With r²SCAN+U, we obtain for NiTi(BO3)2 (R-3) (temperature: 300) (remark: without scattering by spins) a largest eigenvalue of κ_lat (r2SCAN+U, phonon BTE, T = 300 K) of 14.91 W/(m·K), an average lattice thermal conductivity of the isotopically pure crystal at 300 K (BTE, r2SCAN+U) of 14.27 W/(m·K), a κph,a (300 K, r2SCAN+U BTE) of 14.91 W/(m·K), a b-axis lattice thermal conductivity κl at T = 300 K from Boltzmann transport theory at the r²SCAN+U level of 14.91 W/(m·K) and a c-axis lattice thermal conductivity at 300 K from the Boltzmann transport equation with r2SCAN+U of 12.01 W/(m·K).
With r²SCAN+U, we obtain for Ca5Mg4V6O24 (I4122) (temperature: 300) a largest eigenvalue of κ_lat (r2SCAN+U, phonon BTE, T = 300 K) of 3.30 W/(m·K), an average lattice thermal conductivity of the isotopically pure crystal at 300 K (BTE, r2SCAN+U) of 3.13 W/(m·K), a four-phonon scattering fraction for heat-carrying modes at 300 K from the Boltzmann transport equation with r2SCAN+U of 4.1 %, a Λ50 (r2SCAN+U phonon BTE, 300 K) of 30.6 nm, a κph,a (300 K, r2SCAN+U BTE) of 3.30 W/(m·K) and a b-axis lattice thermal conductivity κl at T = 300 K from Boltzmann transport theory at the r²SCAN+U level of 3.30 W/(m·K).
Calculations on V2SiB2O10 (C2) (temperature: 300) with r²SCAN+U yield a largest eigenvalue of κ_lat (r2SCAN+U, phonon BTE, T = 300 K) of 3.73 W/(m·K), an average lattice thermal conductivity of the isotopically pure crystal at 300 K (BTE, r2SCAN+U) of 3.11 W/(m·K), a four-phonon scattering fraction for heat-carrying modes at 300 K from the Boltzmann transport equation with r2SCAN+U of 39.2 %, a Λ50 (r2SCAN+U phonon BTE, 300 K) of 3.7 nm, a κph,a (300 K, r2SCAN+U BTE) of 3.43 W/(m·K) and a b-axis lattice thermal conductivity κl at T = 300 K from Boltzmann transport theory at the r²SCAN+U level of 2.25 W/(m·K).
Calculations on PtTiO4 (I41md) (temperature: 300) with r²SCAN+U yield a largest eigenvalue of κ_lat (r2SCAN+U, phonon BTE, T = 300 K) of 21.10 W/(m·K), an average lattice thermal conductivity of the isotopically pure crystal at 300 K (BTE, r2SCAN+U) of 18.30 W/(m·K), a four-phonon scattering fraction for heat-carrying modes at 300 K from the Boltzmann transport equation with r2SCAN+U of 4.7 %, a Λ50 (r2SCAN+U phonon BTE, 300 K) of 72.4 nm, a κph,a (300 K, r2SCAN+U BTE) of 16.77 W/(m·K) and a b-axis lattice thermal conductivity κl at T = 300 K from Boltzmann transport theory at the r²SCAN+U level of 16.77 W/(m·K).
With r²SCAN+U, we obtain for Zn3MoO4 (P-4m2) (temperature: 300) (remark: without scattering by spins) a largest eigenvalue of κ_lat (r2SCAN+U, phonon BTE, T = 300 K) of 18.97 W/(m·K), an average lattice thermal conductivity of the isotopically pure crystal at 300 K (BTE, r2SCAN+U) of 18.90 W/(m·K), a κph,a (300 K, r2SCAN+U BTE) of 18.97 W/(m·K), a b-axis lattice thermal conductivity κl at T = 300 K from Boltzmann transport theory at the r²SCAN+U level of 18.97 W/(m·K) and a c-axis lattice thermal conductivity at 300 K from the Boltzmann transport equation with r2SCAN+U of 14.56 W/(m·K).
Calculations on Cu2SiO4 (I41/amd) (temperature: 300) with r²SCAN+U (remark: without scattering by spins) yield a largest eigenvalue of κ_lat (r2SCAN+U, phonon BTE, T = 300 K) of 26.19 W/(m·K), an average lattice thermal conductivity of the isotopically pure crystal at 300 K (BTE, r2SCAN+U) of 19.75 W/(m·K), a κph,a (300 K, r2SCAN+U BTE) of 26.19 W/(m·K), a b-axis lattice thermal conductivity κl at T = 300 K from Boltzmann transport theory at the r²SCAN+U level of 26.19 W/(m·K) and a c-axis lattice thermal conductivity at 300 K from the Boltzmann transport equation with r2SCAN+U of 5.83 W/(m·K).
With r²SCAN+U, we obtain for RhWO4 (Cmmm) (temperature: 300) (remark: without scattering by spins) a largest eigenvalue of κ_lat (r2SCAN+U, phonon BTE, T = 300 K) of 74.57 W/(m·K), an average lattice thermal conductivity of the isotopically pure crystal at 300 K (BTE, r2SCAN+U) of 42.19 W/(m·K), a κph,a (300 K, r2SCAN+U BTE) of 22.47 W/(m·K), a b-axis lattice thermal conductivity κl at T = 300 K from Boltzmann transport theory at the r²SCAN+U level of 28.28 W/(m·K) and a c-axis lattice thermal conductivity at 300 K from the Boltzmann transport equation with r2SCAN+U of 74.57 W/(m·K).
With r²SCAN+U, we obtain for Mg4VO5 (R-3m) (temperature: 300) (remark: without scattering by spins) a largest eigenvalue of κ_lat (r2SCAN+U, phonon BTE, T = 300 K) of 30.40 W/(m·K), an average lattice thermal conductivity of the isotopically pure crystal at 300 K (BTE, r2SCAN+U) of 28.76 W/(m·K), a κph,a (300 K, r2SCAN+U BTE) of 30.40 W/(m·K), a b-axis lattice thermal conductivity κl at T = 300 K from Boltzmann transport theory at the r²SCAN+U level of 30.40 W/(m·K) and a c-axis lattice thermal conductivity at 300 K from the Boltzmann transport equation with r2SCAN+U of 17.91 W/(m·K).
Calculations on MnZr(BO3)2 (R-3) (temperature: 300) with r²SCAN+U (remark: without scattering by spins) yield a largest eigenvalue of κ_lat (r2SCAN+U, phonon BTE, T = 300 K) of 7.32 W/(m·K), an average lattice thermal conductivity of the isotopically pure crystal at 300 K (BTE, r2SCAN+U) of 6.88 W/(m·K), a κph,a (300 K, r2SCAN+U BTE) of 7.32 W/(m·K), a b-axis lattice thermal conductivity κl at T = 300 K from Boltzmann transport theory at the r²SCAN+U level of 7.32 W/(m·K) and a c-axis lattice thermal conductivity at 300 K from the Boltzmann transport equation with r2SCAN+U of 5.56 W/(m·K).
With r²SCAN+U, we obtain for NbV3O10 (P4) (temperature: 300) a largest eigenvalue of κ_lat (r2SCAN+U, phonon BTE, T = 300 K) of 4.71 W/(m·K), an average lattice thermal conductivity of the isotopically pure crystal at 300 K (BTE, r2SCAN+U) of 3.77 W/(m·K), a four-phonon scattering fraction for heat-carrying modes at 300 K from the Boltzmann transport equation with r2SCAN+U of 10.0 %, a Λ50 (r2SCAN+U phonon BTE, 300 K) of 18.0 nm, a κph,a (300 K, r2SCAN+U BTE) of 4.71 W/(m·K) and a b-axis lattice thermal conductivity κl at T = 300 K from Boltzmann transport theory at the r²SCAN+U level of 4.71 W/(m·K).
Calculations on ilmenite-type CuVO3 (R-3) (temperature: 300) with r²SCAN+U yield a largest eigenvalue of κ_lat (r2SCAN+U, phonon BTE, T = 300 K) of 4.40 W/(m·K), an average lattice thermal conductivity of the isotopically pure crystal at 300 K (BTE, r2SCAN+U) of 3.73 W/(m·K), a four-phonon scattering fraction for heat-carrying modes at 300 K from the Boltzmann transport equation with r2SCAN+U of 20.0 %, a Λ50 (r2SCAN+U phonon BTE, 300 K) of 17.2 nm, a κph,a (300 K, r2SCAN+U BTE) of 4.40 W/(m·K) and a b-axis lattice thermal conductivity κl at T = 300 K from Boltzmann transport theory at the r²SCAN+U level of 4.40 W/(m·K).
With r²SCAN+U, we obtain for zeta-V2O5 (temperature: 300) a largest eigenvalue of κ_lat (r2SCAN+U, phonon BTE, T = 300 K) of 8.48 W/(m·K), a four-phonon scattering fraction for heat-carrying modes at 300 K from the Boltzmann transport equation with r2SCAN+U of 12.9 %, a Λ50 (r2SCAN+U phonon BTE, 300 K) of 28.6 nm, a κph,a (300 K, r2SCAN+U BTE) of 3.02 W/(m·K), a b-axis lattice thermal conductivity κl at T = 300 K from Boltzmann transport theory at the r²SCAN+U level of 8.48 W/(m·K) and a c-axis lattice thermal conductivity at 300 K from the Boltzmann transport equation with r2SCAN+U of 4.37 W/(m·K). Measurements on V2O5 (Pmmn) find a thermal conductivity of 4.4 W/(m K) (298 K).